Computed values

the reaction Ru(cymene)(tmm)* → Ru(cyclo[C(C(CH3)2)CHCHC(CH3)CHCH])(tmm)* + H* on Ru(0001) precovered with 7.5 O per nm² (1.59 nm² cell, cymene: p-cymene, tmm: trimethylenemethane) was studied in RPBE//rev-vdW-DF2 (remark: the barrier may be too high, as the path starts above the reactants' lowest state), where its transition-state energy relative to that on the clean surface, both referenced to the gas phase equals 1.42 eV.

Within r²SCAN+rVV10//rev-vdW-DF2, the surface reaction HCOOH(ads) → HCO(ads) + OH(ads) on CO-covered Mo(321) (9.0 CO per nm²) (surface cell area 1.11 nm²) (remark: the same calculation in rev-vdW-DF2 missed its lab check on clean surfaces' barriers; the layer has a lower arrangement that the search missed; the barrier may be too high, as the path starts above the reactants' lowest state; the layer rearranges into a higher form than its reference, and a lower one may exist; the search may have missed a lower arrangement of the layer) is found to have a transition-state energy relative to that on the clean surface, both referenced to the gas phase of 0.83 eV.

the reaction Rh(C2H4)2(acac)* → Rh(C2H4)2* + acac* on Rh(111) precovered with 6.4 CH3 per nm² (1.57 nm² cell, acac: acetylacetonate) was studied in optB88-vdW//rev-vdW-DF2 (remark: the same calculation in rev-vdW-DF2 missed its lab check on clean surfaces' barriers; the barrier may be too high, as the path starts above the reactants' lowest state; the saddle is mainly another motion than the bond's breaking; it binds differently on the clean surface), where its transition-state energy relative to that on the clean surface, both referenced to the gas phase equals 2.48 eV.

the reaction Ir(C2H4)2(acac)* → Ir(C2H4)2* + acac* on Ir(211) precovered with 2.2 Si per nm² (1.82 nm² cell, acac: acetylacetonate) was studied in optB88-vdW//rev-vdW-DF2 (remark: the same calculation in rev-vdW-DF2 missed its lab check on clean surfaces' barriers; the clean surface's value is doubtful; it binds differently on the clean surface), where its transition-state energy relative to that on the clean surface, both referenced to the gas phase equals 0.14 eV.